Calculated properties

[SevenNet-0 (machine-learned potential)] LaNiSiSn [Cmcm], shear strain of +3.6% between the [100] and [010] directions: energy relative to the unstrained cell = 1.340 meV/atom, shear stress = 0.602 GPa
[r2SCAN meta-GGA] 2H-CuO2Sc [P6_3/mmc], shear strain of +4.5% between the [11-20] and [1-100] directions: energy relative to the unstrained cell = 6.136 meV/atom, shear stress = 3.379 GPa